{"compound": "Mg2Rh3Sb", "space_group": "P-3m1", "method": "DFT (r2SCAN)", "bulk modulus B_0 [GPa]": 155}
{"compound": "NaNi(SO4)F", "space_group": "C2/c", "method": "r²SCAN+U", "bulk modulus B_0 [GPa]": 75}
{"compound": "SrO3", "space_group": "Aea2", "method": "DFT (r2SCAN)", "bulk modulus B_0 [GPa]": 65}
{"compound": "Ti2VO4", "space_group": "C2/c", "method": "r²SCAN+U", "bulk modulus B_0 [GPa]": 173}